| crystal | symmetry | case | experiment | theory | remark | result |
|---|---|---|---|---|---|---|
| silicon nitride | - | interstitial Na diffusion, β-phase, q = +1 | - | RPA+ on HSE06's orbitals | In this method r2SCAN's two structures are level within 0.03 eV, so they probably aren't its own minimum and saddle, and its own barrier may be higher; this method missed its lab check | barrier height for migration in the [0 0 1] direction 0.01 eV |
| zirconia | - | interstitial S diffusion, monoclinic, q = +2 | - | CCSD(T) embedded in RPA+ | In earlier runs, with structures that HSE06 relaxed itself, its barrier was 2.32 eV, so r2SCAN's may not suit this or the later methods; this method missed its lab check | migration barrier in the (1 0 0) plane 2.39 eV |
| ordered ZnSe0.75S0.25 | P-43m, cubic | interstitial S diffusion, path: the easiest | - | HSE06 on a learned potential's paths | - | diffusion barrier 0.56 eV |
| silicon | - | Sn–vacancy pair moving on the Si sublattice, q = 0 | - | r2SCAN | In r2SCAN, at the lowest form, the triplet lies only +0.04 eV from the closed shell before it relaxes, and it has a path only in the smaller cell | migration barrier for 3D percolation 1.58 eV |
| yttrium oxide | Ia-3, cubic | interstitial Cl diffusion, bixbyite, q = -1 | - | r2SCAN | - | migration barrier for 3D percolation 1.96 eV |
| Cu2CoSiS4 | I-42m | Cu migration by the vacancy mechanism, charge: 1, path: the easiest | - | HSE06 on a learned potential's paths | - | diffusion barrier 0.91 eV |
| barium oxide | - | Ba vacancy diffusion, rock-salt, q = -2 | - | HSE06 | not checked against measurements | 1NN hop barrier (d = 3.92 Å) 1.16 eV |
| zirconium silicate | - | interstitial C diffusion, zircon-type, q = +4 | - | RPA+ on r2SCAN's orbitals | this method missed its lab check | barrier height for migration in the [0 0 1] direction 2.22 eV |
| indium phosphide | - | interstitial He diffusion, q = 0 | - | r2SCAN | - | migration barrier for 3D percolation 0.55 eV |
| gallium oxide | - | interstitial P diffusion, β-phase, q = +3 | - | RPA+ on r2SCAN's orbitals | this method missed its lab check | barrier height for migration in the [0 1 0] direction 1.90 eV |
| silicon carbide | - | interstitial La diffusion, 4H, q = +3 | - | CCSD(T) embedded in RPA+ | this method missed its lab check | migration barrier in the (0 0 1) plane 2.52 eV |
| gallium arsenide | - | interstitial C diffusion, q = 0, unpaired electrons: 2 | - | RPA+ on r2SCAN's orbitals | The search reached its limit of time before it had tried every likely hop, so a lower path is likelier than usual; If the spin changes on the way, to 0 unpaired electrons, the barrier in r2SCAN could be as low as 0.86 eV; If the spin changes on the way, to 0 unpaired electrons, the barrier in HSE06 could be as low as 0.87 eV | migration energy Em for 3D transport 1.13 eV |
| rhodium | - | interstitial He diffusion | - | r2SCAN | - | migration barrier for 3D percolation 0.12 eV |
| tin dioxide | P4_2/mnm, tetragonal | interstitial F diffusion, rutile, q = +1 | - | HSE06 | - | ΔEm ([1 1 0] direction) 1.96 eV |
| Co | P63/mmc | Pt migration by the vacancy mechanism, hcp, on Co's site, paired with a vacancy of Co | Co (phase not stated): activation energy of diffusion = 279.3 kJ/mol (polycrystal, for Pt, 1354 to 1481 K, ferromagnetic and paramagnetic ranges, radiotracer) | r2SCAN | In r2SCAN this host's supercell distorts by itself, as its close-packed layers shift by about 0.02 Å into pairs, which gains about 0.3 eV | migration barrier for 3D percolation 0.92 eV; highest saddle-point energy for solute jumps 0.92 eV; Qd 2.58 eV |
| ZrN | Fm-3m | C migration by the interstitial mechanism, rock-salt | - | r2SCAN | - | migration barrier for 3D percolation 2.18 eV |
| ordered In0.5Ga0.5As | - | interstitial O diffusion, ordered zinc-blende, q = 0 | - | RPA+ on HSE06's orbitals | The program warned of gap_may_close | migration barrier in the (0 0 1) plane 1.56 eV |
| chalcopyrite copper aluminum diselenide | I-42d, tetragonal | interstitial Cu diffusion, ion charge: 1, path: the easiest | - | HSE06 on a learned potential's paths | - | diffusion barrier 0.13 eV |
| CaF2 | Fm-3m | Ag migration by the interstitial mechanism, fluorite-type, charge +1 | - | r2SCAN | r2SCAN's barrier changed by -0.33 eV from the smaller supercell to the larger, so it may not be converged in the cell's size | migration barrier for 3D percolation 2.12 eV |
| zinc sulfide | F-43m, cubic | interstitial In diffusion, zinc-blende, q = +1 | - | r2SCAN | - | migration barrier for 3D percolation 0.39 eV |
| lanthanum aluminate | R-3c, rhombohedral | interstitial Fe diffusion, rhombohedral, q = +3, unpaired electrons: 3 | - | HSE06 | - | ΔEm ([1 2 -1] direction) 1.96 eV |
| boron nitride | - | interstitial Au diffusion, zinc-blende, q = +1 | - | HSE06 | this method missed its lab check | migration energy Em for 3D transport 3.62 eV |
| alumina | - | interstitial Cl diffusion, corundum, q = +1 | - | r2SCAN | this method missed its lab check | migration energy Em for 3D transport 1.63 eV |
| ordered TiGe1.5Si0.5 | Pmma, orthorhombic | Ge vacancy diffusion, path: the easiest | - | r2SCAN on a learned potential's paths | - | diffusion barrier 0.12 eV |